DFT results

formula & space group & case & theory & remark & surface energy [J/m2] & measured \\
\hline
InAl₂N₂P(112̄0) & P3m1 & 3.5 Å thin film & AM05 & doubtful: it includes the strain energy of another functional's geometry & 0.78 & - \\
alpha-Fe(111) & - & 14.6 Å thin film & GGA-PBEsol & - & 3.19 & Fe (Im-3m): mean surface energy 1.95 J/m² \\
ZrTiO4 & P2/c & (010) surface, 11.0 Å film & rigid-ion Morse (force field) & - & 2.83 & - \\
ordered Ga₀.₅Al₀.₅P₀.₇₅As₀.₂₅(112̄0) & R3m & 5.9 Å thin film & GGA-PBE & - & 0.81 & - \\
Al5P4As & I-4 & (100) surface, 8.8 Å film & revPBE & doubtful: it includes the strain energy of another functional's geometry & 1.34 & - \\
potassium scandium oxide KScO₂ & R3̄m & (112̄0)-oriented surface, 9.6 Å thin film & LDA & - & 1.28 & - \\
chalcopyrite AgGaS₂(110) & I4̄2d & 8.2 Å thin film & PET-OMat-S (machine-learned potential) & - & 0.33 & - \\
ordered Sn₀.₅Ge₀.₅Se₀.₅Te₀.₅(110) & P4mm & 5.9 Å thin film & TPSS & doubtful: it includes the strain energy of another functional's geometry & 0.09 & - \\
NaTl-type LiZn(111) & - & 7.0 Å thin film & LDA & doubtful: it includes the strain energy of another functional's geometry & 0.88 & - \\
ZrTiNb2N4 & C2/m & (010) surface, 7.8 Å film & PET-MAD-S 1.6 (machine-learned potential) & - & 2.65 & - \\
TiCoCu₂ intermetallic & Pmmm & (110)-oriented surface, 4.3 Å thin film & revPBE & doubtful: it includes the strain energy of another functional's geometry & 1.76 & - \\
cotunnite-type CaF₂(001) & - & 10.4 Å thin film & PET-MAD-S 1.6 (machine-learned potential) & - & 0.67 & CaF2 (Fm-3m): surface energy 0.45 J/m² (298 K) \\